First-principles data

We ran LDA+SOC on orthorhombic Ga2PAs (space group Pmn2_1) ((001) in-plane biaxial strain of -2%) and found that its computed smallest direct gap is 0.961 eV. Measurements on GaP0.5As0.5 (alloy, F-43m) find a smallest direct gap of 2.04 eV (polycrystal, 1e+17 carriers per cm³, 300 K, electroreflectance).

When rhombohedral InBP2 (space group R3m) is calculated with GGA-PBE (remark: doubtful: the gap is so narrow that the bands may be crossed or inverted), the computed smallest direct gap is 0.173 eV.

We ran PBE0@PBE on rhombohedral KNbO3 (space group R3m) and found that its computed smallest direct gap is 5.860 eV.

When CdI2-type magnesium bromide is calculated with r2SCAN+SOC, the computed smallest direct gap is 5.062 eV. In the lab, it shows a band gap of 8.2 eV.